DFT results

clean InP(110), reaction AlMe3 → AlMe2* + Me* (dissociative adsorption), 1.47 nm² supercell; r2SCAN+rVV10; Bader charge on the reacting In atom in the transition state 1.02 e; Bader charge on the reacting P atom in the transition state -1.37 e; Bader charge on the reacting Al atom in the transition state 2.31 e; Bader charge on the reacting C atom in the transition state -0.46 e
otherwise bare InN(10-10), reaction H2O(g) + H* → OH* + H2(g) (exchange with a surface group; the molecule's H atom bonds to the surface group's H atom, and the rest of the molecule stays on the surface) at a surface In atom, 1.61 nm² supercell; r2SCAN+rVV10; Bader charge on the reacting In atom in the transition state 1.57 e; Bader charge on the reacting O atom in the transition state -1.22 e